DFT results

1. Si(100)-(2×1):H with one H on each dimer atom, etch step (*Ge)2(*SiH)SiF + HF(g) + H2O(g) → (*Ge)(*SiH)SiF2 + *GeH + H2O(g) (HF breaking the Si-Ge back bond, with H2O as the proton's relay; Ge in place of two of the site's Si neighbours), 1.18 nm² supercell: ωB97M-V//r²SCAN+rVV10 (remark: not checked against measurements) total adsorption energy of both molecules before reaction, negative if bound -0.85 eV, energy change of reaction, separated reactants to products after desorption -0.73 eV, energy change from the separated reactants to the products as adsorbed, desorption not included -1.10 eV, energy of the desorbed gaseous product relative to its adsorbed state 0.37 eV
2. α-quartz SiO2(0001) with 9.7 geminal silanols per nm², etch step (*O)2SiF(OH) + HF(g) + HF(g) → (*O)SiF2(OH) + *OH + HF(g) (HF breaking the Si-O back bond, with a second HF as the proton's relay), 1.44 nm² cell: r²SCAN+rVV10 (remark: not checked against measurements) total adsorption energy of both molecules before reaction, negative if bound -1.19 eV, energy change of reaction, separated reactants to products after desorption -0.13 eV, E_rxn at the best site found, isolated reactants to isolated products -0.40 eV, energy change from the separated reactants to the products as adsorbed, desorption not included -0.70 eV
3. Si0.5Ge0.5(100)-2×1 capped with one H per dimer atom, etch step (*Ge)2(*SiH)GeF + HF(g) + H2O(g) → (*Ge)2GeF2 + *SiH2 + H2O(g) (HF breaking the Ge-Si dimer bond, with H2O as the proton's relay), 1.22 nm² supercell: HSE06-D3(BJ)//r²SCAN+rVV10 (remark: not checked against measurements; one random arrangement of the alloy) total adsorption energy of both molecules before reaction, negative if bound -0.89 eV, energy change of reaction, separated reactants to products after desorption -0.62 eV, energy change from the separated reactants to the products as adsorbed, desorption not included -0.89 eV, energy of the desorbed gaseous product relative to its adsorbed state 0.27 eV
4. β-Si3N4(0001) with 6.0 NH2 and 6.0 NH per nm², etch step (*N)2(*NH)Si(OH) + HF(g) + H2O(g) → (*N)2SiF(OH)···*NH2 + H2O(g) (HF adding across the Si-N back bond (to *NH), with H2O as the proton's relay), 1.50 nm² cell: HSE06-D3(BJ)//r²SCAN+rVV10 with a CCSD(T) cluster correction (remark: not checked against measurements) total adsorption energy of the two co-adsorbed reactants (negative for exothermic adsorption) -1.11 eV, ΣE(isolated products) − ΣE(isolated reactants) 0.78 eV, energy of reaction from infinitely separated reactants to surface-bound products prior to desorption 0.13 eV